Task: estimate the DFT (r2SCAN) result for the (0 0 1) face of PbO₂ (Pnma) (11.3 Å thick layer).
Answer: surface energy σ 1.27 J m-2

Task: estimate the PET-OMAD-S (machine-learned potential) result for the (0 1 0) face of MgRh₃In₂ (Cmmm) (6.7 Å thick layer).
Answer: surface energy σ 1.55 J m-2